Q: What does DFT (r2SCAN) give for Y₈Cl (P3̄m1) (spin polarisation off)?
A: The crystal density is 4.37 g/cm³, the energy of cohesion is 4.14 eV atom⁻¹ and the density of states at the Fermi energy is 1.129 per eV per atom.

Task: estimate the r2SCAN+rVV10 result for the NaLi₂Bi (111) surface (Fm3̄m).
Answer: valence band maximum below the vacuum level 2.6 eV